Formula, System, Theory, Remark, Result
O-site N near the a-HfO2/a-InGaZn4O7 interface, 2.7 Å into the amorphous InGaZn4O7 from interface 1, TASK, one site in one model; includes a wider rearrangement of the stack; the same calculation in HSE06 missed its lab check, "E(+3/+2) − EV, with EV of amorphous InGaZn4O7 1.01 eV"
H_i point defect near the interface of a-Al2O3 on a-InGaZn4O7, "6.9 Å into the amorphous InGaZn4O7 from interface 2, bonded to 1 O at charge +1, bonded to 1 In + 1 Zn at charge -1", DFT-HSE06, one site in one model; one charge is only metastable; the glass itself may hold the carrier; includes a wider rearrangement of the stack; this method missed its lab check, "E(+1/-1) − EV, with EV of amorphous InGaZn4O7 2.98 eV; thermodynamic transition level (+1/-1), energy below the conduction band minimum of amorphous InGaZn4O7 -0.51 eV; E(+1/-1) − EV, with EV of amorphous Al2O3 3.28 eV; thermodynamic transition level (+1/-1), energy below the conduction band minimum of amorphous Al2O3 2.16 eV"